Calculated properties

| Formula | Space group | Method | Bulk modulus B_0 [GPa] | experimental value |
|---|---|---|---|---|
| face-centered cubic lanthanum metal | - | PET-OMat-S (machine-learned potential) | 21 | bulk modulus 23.1 GPa (fcc) |
| ordered NaSbTe0.5Se1.5 | Pm | GGA-PBEsol | 37 | - |